| Compound | Space group | Method | Remark | ΔH_mix relative to CoGa (Pm-3m) and CoHf (Pm-3m) [meV/atom] |
|---|---|---|---|---|
| Co₂HfGa intermetallic | P4/mmm | r2SCAN+rVV10 | doubtful: the cell and its end members may not have kept one structure | 18.07 |